Formula & Symmetry & Functional & Formation energy [eV/atom] & measured \\
\hline
H2Li2Pd & I4/mmm, no. 139 & r2SCAN meta-GGA & -0.46 & - \\
ordered RaSr0.5Ca0.5 & P4/mmm, no. 123 & DFT (PBEsol) & 0.06 & - \\
Au3Cs4Pt & C2/m, no. 12 & DFT (PBEsol) & -0.19 & - \\
Bi2InNa & P4/mmm, no. 123 & r2SCAN+rVV10 & -0.17 & - \\
BSiY & Pmmm, no. 47 & r2SCAN meta-GGA & -0.67 & - \\
Ge16La3Os4 & I4/mmm, no. 139 & r2SCAN meta-GGA & -0.23 & - \\
AuCdCs3H4 & I4/mcm, no. 140 & r2SCAN+rVV10 & -0.21 & - \\
Ag3LaPt2 & P6/mmm, no. 191 & r2SCAN meta-GGA & -0.48 & - \\
Sr2SmTaO6 & P21/c & r2SCAN meta-GGA & -3.41 & - \\
NbS2Se & P-1, no. 2 & r2SCAN+rVV10 & -0.88 & - \\
Cu8Zn15Te6 & P-4m2 & DFT-LDA & -0.14 & - \\
Au2BaH4 & P-3m1, no. 164 & r2SCAN meta-GGA & -0.34 & - \\
CdCsScSe3 & Cmcm, no. 63 & r2SCAN+rVV10 & -1.47 & - \\
B2O6RbSb & Cc, no. 9 & r2SCAN meta-GGA & -2.21 & - \\
BaCdLi5 & P4/mmm, no. 123 & r2SCAN+rVV10 & -0.04 & - \\
C3Hf2Sc & I4/mmm, no. 139 & r2SCAN meta-GGA & -0.84 & - \\
Al4LaNi2Zn & Immm, no. 71 & DFT (PBEsol) & -0.55 & - \\
BeCsNbO4 & F-43m, no. 216 & r2SCAN meta-GGA & -2.77 & - \\
NPdSr & P42/mmc, no. 131 & DFT (PBE) & -0.51 & - \\
rock-salt AgBr & Fm-3m, no. 225 & optB86b-vdW & -0.30 & formation enthalpy -100.37 kJ/mol (298 K) \\
weissbergite (S2SbTl) & P-1, no. 2 & HSE06+D3 & -0.38 & - \\
MgZnSn2O6 & R3 & HSE06 hybrid DFT & -1.86 & - \\
Cl5InSn2 & I4/mcm, no. 140 & r2SCAN meta-GGA & -1.10 & - \\
Ba2GePoO6 & Fm-3m & HSE06 hybrid DFT & -1.98 & - \\
Cl4EuPb & P4/mmm, no. 123 & r2SCAN+rVV10 & -2.12 & - \\
Rh2Si2Y & I4/mmm, no. 139 & r2SCAN meta-GGA & -1.19 & - \\
AlLa3MgS7 & P63, no. 173 & r2SCAN meta-GGA & -2.16 & - \\
Hg2INaO2 & P6222, no. 180 & r2SCAN meta-GGA & -0.82 & - \\
Sr2LaN2 & P-3m1 & r2SCAN meta-GGA & -1.01 & - \\
AlB2ScTi & Amm2, no. 38 & r2SCAN meta-GGA & -0.75 & - \\
BaNb2O5 & I-4m2, no. 119 & r2SCAN meta-GGA & -2.98 & - \\
CsKHfCl6 & F-43m & r2SCAN meta-GGA & -2.29 & - \\